First-principles data

[r2SCAN meta-GGA] a-GaZnO (Ga:Zn = 1:2), Zn atom (bonded to 4 O at 1.90 to 2.10 Å), defect-free, quenched sample 7 (remark: such values missed their lab check; a learned potential made the glass; the sign means little, as η is near 1): C_Q (e²qQ/h) of ⁶⁷Zn = 19.1 MHz, electric field gradient asymmetry parameter = 1